DFT results

At the rev-vdW-DF2 level, the reaction SiHI2* → SiI2* + H* on Si-terminated IrSi(011) (axes b < a < c) (remark: this method missed its lab check) shows an ETS − EIS, with the adsorbed reactant as initial state of 0.46 eV.

At the r2SCAN meta-GGA level, a Si dangling bond (backed by two Si and one O) with added F near the interface of La-doped HfO2/SiO2 on Si(001) (top interface SiO2/Si(001), no. 1, 0.5 Å on the Si side) (remark: one site in one model; the site was built around H, so may be tight; a lower structure may be missing; not checked against measurements) shows a defect binding energy (positive if binding is favorable) relative to F_i placed 6.6 Å inside the Si, with the Fermi energy at the VBM of Si of 3.09 eV, an E_bind w.r.t. interstitial F lying 6.6 Å into the Si (mid-gap Fermi energy in Si, positive for exothermic binding) of 3.47 eV and an E_bind w.r.t. interstitial F lying 6.6 Å into the Si (εF = E_CBM of Si, positive if exothermic) of 3.54 eV.

At the r2SCAN meta-GGA level, an In atom (bonded to 5 O at 2.12 to 2.19 Å) in amorphous InGaZnO4 quenched at 270 K/ps (non-defective cell, melt-quench realization 1) (remark: such values missed their lab check, which had only other elements; a learned potential made the glass; the sign means little, as η is near 1) shows a ¹¹⁵In nuclear quadrupole coupling constant (C_Q) of -172 MHz and an electric field gradient asymmetry parameter of 0.92.

At the rev-vdW-DF2//r2SCAN+rVV10 level, the reaction Ru(CO)3(dmbd·H)* + H2 → RuH(CO)3(dmbd·H)* + H* (with that H on an atom that held the fragment) on amorphous Ta2O5 with 4.7 OH per nm², carrying the product of O-H* + Ru(dmbd)(CO)3 → O-Ru(CO)3(dmbd·H)* (1.27 nm² periodic slab model) (remark: not checked against measurements; one patch of a glass that a learned potential made; the precursor's own reaction is doubtful; the saddle may be that of another motion; the slab has a lower form) shows an Ea from the adsorbed state of 1.08 eV and a TS energy relative to separated reactants of 0.97 eV.